Calculated properties

YRuIrP2 [I-4m2, #119] / r2SCAN meta-GGA / electric field gradient V_zz at Ru: -1.42 ×10²¹ V/m² / absolute value of the nuclear quadrupole coupling constant of ruthenium: 15.8 MHz / highest-frequency Ru NQR line: 4.74 MHz
Sc2PtAu [Amm2] / r2SCAN meta-GGA / electric field gradient V_zz at Pt: 12.8 ×10²¹ V/m² / EFG asymmetry parameter η at the Pt site: 0.93 / electric field gradient V_zz at Au: 20.7 ×10²¹ V/m² / EFG asymmetry parameter η at the Au site: 0.77 / absolute value of the nuclear quadrupole coupling constant of gold: 273 MHz / highest-frequency Au NQR line: 150 MHz